Calculated properties

We ran ωB97X-D3(BJ) on the gas-phase abstraction Rh(MeCp)(chd) + NH2 → Rh(cyclo[C(CH2)CHCHCHCH])(chd) + NH3 (chd: 1,3-cyclohexadiene) and found that its partial atomic charge (Hirshfeld) on Rh in product 1 is 0.33 e, its new N–H bond length in the second product is 1.01 Å, its N–H Mayer bond order in the second product (new bond) is 1.00 and its Hirshfeld charge on N in the second product is -0.33 e.
We ran ωB97X-D3(BJ) on the gas-phase abstraction Rh(MeCp)(chd) + Cl → Rh(cyclo[C(CH2)CHCHCHCH])(chd) + HCl (chd: 1,3-cyclohexadiene) and found that its partial atomic charge (Hirshfeld) on Rh in product 1 is 0.33 e, its new Cl–H bond length in the second product is 1.28 Å, its Cl–H Mayer bond order in the second product (new bond) is 0.99 and its Hirshfeld charge on Cl in the second product is -0.13 e.